{"compound": "amorphous InGaZnO4", "system": "In atom (with a share of the trapped electrons; neighbours O at 2.24, 2.32, 2.33 and 2.45 Å; nearest metal Ga at 3.06 Å; 3.96 Å from the defect) at an O vacancy holding one H (charge -1; as H on metal; the missing O was bonded to 2 In and 1 Ga; nearest metals Ga at 2.1 Å, Ga at 2.3 Å, In at 2.6 Å, In at 2.8 Å and In at 3.5 Å)", "method": "r2SCAN meta-GGA", "remark": "not checked against measurements; a learned potential made the glass; it may ionize in a larger cell; metals trap two of the electrons, and in HSE06 such forms are almost never as stable as charge +1; without the cell's charged background, about 0.2 eV higher per unit of positive charge; with the core hole its sign may differ", "initial-state contribution to the In 1s binding energy shift from the average over In atoms in the defect-free film [eV]": 0.06, "defect-induced initial-state shift in the In 1s binding energy of the same atom [eV]": -0.54}